Computed values

| crystal | space group | system | theory | result |
|---|---|---|---|---|
| tetragonal Fe₂As | P4/nmm | (100) surface plane, 7.1 Å film | PBEsol | N(E) within ~0.2 eV of EF 1.070 states/eV per atom; spin polarisation of the electronic states near the Fermi level -47.33 %; largest single-site spin moment (m_max) 2.477 μ_B |
| Pt2GeSi | Pmn21 | - | AM05 | N(E) within ~0.2 eV of EF 0.248 states/eV per atom |